First-principles data

* oxidation of the Ge–Si bond in the SiGe cluster model Ge(SiH3)F2-SiH3 by HO2⁻ in water, stepwise oxidative pathway, 1 M etchant, 3 added explicit waters: ωB97M-V/C-PCM//B3LYP-D4 (remark: this method missed its lab check; the change with temperature is unreliable; ωB97M-V's barriers for Ge and SiGe are far above those from measured etch rates) log10 of the Eyring rate per bond in s⁻¹ (80 °C, 1 mol/L of etchant) 4.0
* clean α-Al2O3(0001) surface with an adsorbed Re_2 cluster, no reaction with the surface: PBEsol (remark: the same calculation in r2SCAN+rVV10 missed its lab check; the flat form isn't level) energy of the heaped or upright form less the flat-lying form 0.77 eV
* intermediate in the gas-phase ligand metathesis HfCl4 + Al(C2H5)3 → Hf(C2H5)Cl3 + Al(C2H5)2Cl, singlet spin state, old bonds retained alongside the new: PBE0-D3(BJ)//ωB97X-D3(BJ) (remark: not checked against measurements) enthalpy at 298 K relative to the separated reactants -89.9 kJ/mol
* decomposition of adsorbed Si(CH3)3 to adsorbed Si(CH3)2 and adsorbed CH3 on the Ni(111) surface: rev-vdW-DF2 (remark: this method missed its lab check) activation barrier from the adsorbed reactant 0.32 eV
* gas-phase cleavage of the parent ion SnHCl3⁺ into the fragment ion SnHCl2⁺ and atomic Cl: ωB97M-V//ωB97X-D3(BJ) (remark: not checked against measurements) dissociation energy at 0 K 0.99 eV
* gas-phase adduct of InCl3 with SiH2Cl2 preceding the silylation step that forms In(SiHCl2)Cl2 and HCl, spin singlet: ωB97X-D3(BJ) H-Cl distance (bond that the reaction forms) 3.13 Å, H-Cl Mayer bond order (bond that the reaction forms) 0.00
* baddeleyite-type HfO2, Hf-site Os, total magnetic moment 0 μB for q = -2 and 1 μB for q = -3: r2SCAN (remark: a lower electronic state was found; one charge is never the lowest (negative U); one vibration describes it poorly; from an extrapolated curve; such values missed their lab check) Huang Rhys factor (charge -3, from the geometry of charge -2) 120
* silanol-terminated alpha-quartz SiO2(0001) (9.7 OH nm⁻², all geminal), ordered monolayer of the silanetriol C11H24O3Si (O-H* + R-Si(OH)3 → O-Si(OH)2R* + H2O, R = undec-10-enyl), 4.87 molecules/nm², 1 per cell: rev-vdW-DF2 (remark: this kind of calculation missed its lab check; such tilts were far too large; the silanes aren't cross-linked; includes a rearrangement of the surface) tilt of the tails from the surface normal 35 degrees
* homogeneous gas-phase silylation step CuCl + SiH2Cl2 → Cu(SiHCl2) + HCl: CCSD(T)//ωB97X-D3(BJ) (remark: not checked against measurements) reaction enthalpy at 298 K 60.9 kJ/mol
* fragmentation of a free TeO molecule into Te⁺ + O⁻ by inelastic electron scattering: B2GP-PLYP-D3(BJ)//ωB97X-D3(BJ) (remark: not checked against measurements) thermochemical threshold energy at 0 K 11.24 eV
* gaseous Hf(OSi(OH)(OSiH3)2)(CH3O)3: ωB97X-D3(BJ) dipole moment 2.14 D
* a-Ta2O5 slab with 4.7 surface OH per nm², reaction MoCl5 → MoCl4* + Cl* at a full inhibitor layer of (dimethylamino)trimethylsilane (bound by SiMe3(NMe2) + H* → SiC3H9* + C2H7N; 3.9 per nm²), less one molecule per cell,, 1.27 nm² slab cell, gas phase at 10 Pa: transition-state theory on optB88-vdW//r²SCAN+rVV10 (remark: not checked against measurements; a higher saddle may lie on the way; an unconfirmed saddle; one patch of a glass that a learned potential made; the slab has a lower form; with estimated vibrations) Arrhenius activation energy of the reaction from the adsorbed state (400 °C) 0.78 eV, log10 of the rate constant of the reaction from the adsorbed state in s⁻¹ (400 °C) 7.0, log10 of the forward rate per site in s⁻¹, ignoring the reverse reaction (400 °C) -1.5
* NiPdSi [P-62m, no. 189], crystal structure from r2SCAN: LAK product ρλ of resistivity and mean free path (constant mean free path, along a) 21.9 ×10⁻¹⁶ Ω m², product ρλ of resistivity and mean free path (constant mean free path, along c) 16.1 ×10⁻¹⁶ Ω m², product ρλ of resistivity and mean free path (constant mean free path, from the conductivity's mean over directions) 19.6 ×10⁻¹⁶ Ω m²
* gas-phase dissociative electron attachment e⁻ + Ru(PhEt)(cod) → Ru(PhEt)⁻ + cod, PhEt: ethylbenzene, cod: 1,5-cyclooctadiene: ωB97M-V//ωB97X-D3(BJ) (remark: not checked against measurements) thermochemical threshold energy at 0 K 3.32 eV
* a-InGaZnO (In:Ga:Zn = 1:2:1), O atom (bonded to 1 In, 1 Ga and 1 Zn; to 1 In and 2 Ga without the defect; 3.03 Å from the defect) at interstitial H (charge -1; as H on metal; nearest metals Zn at 1.5 Å, Ga at 2.1 Å, In at 3.3 Å, Zn at 3.4 Å and Ga at 3.5 Å): HSE06 on r²SCAN geometries (remark: such values missed their lab check; a learned potential made the glass; usually not the lowest form at this charge; includes a lasting rearrangement of the glass) quadrupole coupling C_Q of ¹⁷O -4.10 MHz
* pristine Ru(0001), reaction Hf(NMe2)4 → Hf(NMe2)3* + NMe2* (Hf(NMe2)4 = tetrakis(dimethylamido)hafnium) at a full inhibitor layer of butanoic acid (bound by nPrCOOH → C4H7O2* + ½ H2; 6.3 per nm²), 1.57 nm² slab cell, gas phase at 10 Pa: transition-state theory on optB88-vdW//r²SCAN+rVV10 (remark: not checked against measurements; a structure isn't fully relaxed; a surface atom is drawn up, over an unknown barrier; from a constrained structure, not a true saddle; the inhibitors move aside, over an unknown barrier; with estimated vibrations) log10 of the rate constant of the reaction from the adsorbed state in s⁻¹ (250 °C) -57.8